Simulation summary

DFT-r2SCAN gives Ga2Ge3N4 (P21) a volume of 13.8 Å³ per atom.
DFT-r2SCAN gives Ge3O5 (P21/c) a magnetic moment of 0.00 μB per atom.